Within r2SCAN+rVV10 + SOC, Cl on Se's site in free-standing monolayer WSe2 (2H) under 4% biaxial tension (remark: a shallow level, mostly set by the cell's size; depends on the cell's size; such values missed their lab check) is found to have a transition level above valence band (+1/0) of 0.57 eV, a transition level below conduction band (+1/0) of 0.39 eV and a transition level relative to the vacuum level (+1/0) of -4.69 eV.

the reaction CH3OH* → CH3O* + H* on Ru(0001) precovered with 1.3 (EtCp) per nm² (1.59 nm² cell) was studied in optB88-vdW//rev-vdW-DF2 (remark: the same calculation in rev-vdW-DF2 missed its lab check on clean surfaces' barriers; the clean surface's cell may differ in width), where its energy of the transition state less that on the clean surface, both relative to the gas equals -0.11 eV.